Simulation summary

AlN5Sb4 (R3m, rhombohedral), lattice parameters set to In4AlN5 values / r2SCAN / nearest-neighbor distance averaged over all atoms: 2.076 Å / mean bond length between the Sb site and its 4 nearest neighbours: 2.311 Å